Computed values

Calculations on the reaction Ru(dmbd)(CO)3* → Ru(CH3C(CH)C(CH2)CH3)(CO)3* + H* on Ru(10-11) (dmbd: 2,3-dimethylbutadiene) with rev-vdW-DF2 (remark: this method missed its lab check; it probably has a faster way to split) yield an activation barrier from the adsorbed reactant of 0.30 eV and an energy of the transition state relative to the gas-phase reactant of -4.13 eV.